DFT results

r2SCAN run on Y4Mg (R-3m) finished: interband imaginary permittivity ε″ at 3 eV = 9.5, interband imaginary permittivity ε″ at 5 eV = 3.0
r2SCAN run on TaNb3W4 (Pmmm) finished: average Bader charge of Ta = 0.66 e, average Bader charge of Nb = 0.69 e, average Bader charge of W = -0.68 e